First-principles data

| formula | space group | method | result |
|---|---|---|---|
| Na3Cu3P2 | P-3m1, trigonal | r²SCAN+rVV10 | lowest optical vibration at Γ -94 cm⁻¹; highest vibration at Γ, with the longitudinal shift 417 cm⁻¹ |
| TiTeSe | P3m1, trigonal | r²SCAN, from the optical spectrum | plasma energy of the free electrons 1.97 eV |
| SrCd2As2 | P-3m1, trigonal | DFT (r2SCAN) | formation energy -0.79 eV per atom |
| TlAg4Te3 | P4/mmm | DFT-PBEsol | density 8.33 g/cm³; states at Fermi level 0.31 per eV per atom |
| NaCl-type CrTe | - | DFT (r2SCAN) | formation energy -0.36 eV per atom |
| RbPS3 | R3m, rhombohedral | r²SCAN+rVV10 | volume 28.6 Å³ per atom |
| CeTaN3 | P4mm, tetragonal | DFT (r2SCAN) | magnetic moment 0.00 μB per atom |
| Li2TiTeO6 | R3 | DFT (r2SCAN) | electronic permittivity by r2SCAN 4.72 |
| LuTe5 | P4/nmm | r²SCAN+rVV10 | mean plasma frequency within the layers 8.50 eV |
| LiTi2MoIn2 | P4/mmm, tetragonal | DFT (r2SCAN) | volume 17.7 Å³ per atom |
| InTiTaO6 | P21/c, monoclinic | hybrid DFT (HSE06) | volume 11.4 Å³ per atom |
| Ba2PdTe4 | Immm, orthorhombic | r²SCAN+rVV10 | least plasma energy over polarisations 1.36 eV; share of sunlight that a flat surface absorbs 50 %; plasmonic quality −ε1/ε2 at 633 nm 0.00; reflectance at 633 nm 56 % |